Computed values

r2SCAN meta-GGA predicts that orthorhombic Mg₄AgGa₃ (Pmma) has a perceptual lightness L* of 91, an a* of 3, a color parameter b* of 5 and a C* of 6. r2SCAN meta-GGA predicts that trigonal BaAu₂Ga₂Sn (P3̄m1) has a perceptual lightness L* of 85, an a* of 0.00, a color parameter b* of 3 and a C* of 3. r2SCAN+rVV10 predicts that tetragonal BaSc₂Bi₂O (P4/mmm) has a perceptual lightness L* of 67, an a* of 0.00, a color parameter b* of -2 and a C* of 2. r2SCAN meta-GGA predicts that tetragonal LaYIn₂ (P4/mmm) has a perceptual lightness L* of 83, an a* of -1, a color parameter b* of 0.00 and a C* of 1. r2SCAN meta-GGA gives tetragonal LaAl₄ (I4/mmm) a perceptual lightness L* of 81, an a* of 4, a color parameter b* of -4 and a C* of 6. r2SCAN meta-GGA predicts that tetragonal LaPt₃As (P4/nmm) has a perceptual lightness L* of 75, an a* of 2, a color parameter b* of -5 and a C* of 6. r2SCAN meta-GGA gives monoclinic Y₂NiSi (P2₁/m) a perceptual lightness L* of 77, an a* of -4, a color parameter b* of 7 and a C* of 8. r2SCAN meta-GGA gives monoclinic MgAgInSn (Cm) a perceptual lightness L* of 86, an a* of -2, a color parameter b* of -1 and a C* of 2. r2SCAN meta-GGA predicts that Tm4Ir7Ge6 (Im-3m) has a perceptual lightness L* of 75, an a* of -2, a color parameter b* of -3 and a C* of 3. r2SCAN meta-GGA predicts that tetragonal CaReN₂ (P4/mmm) has a perceptual lightness L* of 78, an a* of -5, a color parameter b* of -2 and a C* of 5. r2SCAN meta-GGA gives rhombohedral Sc₂MgPd₄Zn (R3̄m) a perceptual lightness L* of 71, an a* of 2, a color parameter b* of 8 and a C* of 8. r2SCAN+rVV10 predicts that trigonal LaIrBr (P3̄m1) has a perceptual lightness L* of 68, an a* of -1, a color parameter b* of 1 and a C* of 1.